According to hybrid DFT (HSE06), telluronevskite (Bi₃TeSe₂) (space group P-3m1) has a calculated band gap Eg of 0.00 eV. According to r2SCAN+rVV10, AuSbSe3 (space group C2/m) has a density of states effective mass for electrons of 0.98 m₀, an effective density of states in the conduction band at 300 K of 2.4e+19 per cm³, an energy separation to the next conduction band of 0.52 eV, a mh* of 0.45 m₀, a mdh* of 2.3 m₀ and an effective valence band density of states (300 K) of 8.6e+19 per cm³.